Mg1 Pt2 Sr1 Zn1 (I-4m2) was studied in r2SCAN, where its electric field gradient (EFG) Vzz at platinum nuclei equals -20.1 ×10²¹ V/m² and its platinum electric field gradient (EFG) asymmetry parameter equals 0.55. Within r2SCAN with HSE06 band edges, C on O's site in RbSn2(PO4)3 (R-3) (site 18f at 0.04 0.22 0.2) is found to have an unpaired electron count at charge 0 of 0.00.